Simulation summary

At the GGA-PBEsol level, an individual Cu adatom at the Rh(111) B-step with triangular microfacets (remark: the same calculation in r2SCAN+rVV10 missed its lab check on metal adatoms) shows a ΔE_ads at the bottom of the step, from the free atom (negative for exothermic adsorption) of -4.121 eV.